First-principles data

Within DFT (r2SCAN), Ni<sub>4</sub>AuZn<sub>3</sub> [Pmma, orthorhombic] is found to have a spectral reflectance R(λ) at 450 nm of 47 %, a spectral reflectance R(λ) at 550 nm of 55 %, a spectral reflectance R(λ) at 633 nm of 59 % and a spectral reflectance R(λ) at 650 nm of 60 %.